Task: estimate the r2SCAN result for CaNiCuSi [P63mc].
Answer: density of states within about 0.2 eV of the Fermi level 0.376 states/eV per atom

Task: estimate the HSE06 result for orthorhombic rhenium boride (ReB) [Pnma].
Answer: density of states within about 0.2 eV of the Fermi level 0.416 states/eV per atom

Task: estimate the HSE06 result for trigonal palladium nickel indium antimonide (PdNi₂InSb) [P3m1].
Answer: density of states within about 0.2 eV of the Fermi level 0.380 states/eV per atom

Task: estimate the HISS+SOC result for rhombohedral barium lithium copper silicide (BaLiCuSi) [R3m].
Answer: density of states within about 0.2 eV of the Fermi level 0.245 states/eV per atom and mean Fermi velocity 5.567 10⁵ m/s

Task: estimate the HSE06 result for tetragonal PtCu intermetallic [P4/mmm] (on the lattice of PtPd).
Answer: density of states within about 0.2 eV of the Fermi level 0.427 states/eV per atom and mean Fermi velocity 7.456 10⁵ m/s

Q: What does optB86b-vdW give for tetragonal cadmium antimonide (CdSb₂) [I4₁22] (+0.75% biaxial strain in the (110) plane)?
A: The density of states within about 0.2 eV of the Fermi level is 0.154 states/eV per atom.

Task: estimate the LDA result for rhombohedral BaIr₂Ni intermetallic [R3m].
Answer: density of states within about 0.2 eV of the Fermi level 1.005 states/eV per atom and mean Fermi velocity 1.137 10⁵ m/s

Task: estimate the HSE06 result for MgYSn2 [P4/mmm] (+0.75% shear strain between [001] and [110]).
Answer: density of states within about 0.2 eV of the Fermi level 0.458 states/eV per atom, mean Fermi velocity 6.911 10⁵ m/s, energy relative to the unstrained cell 0.131 meV/atom and shear stress 0.170 GPa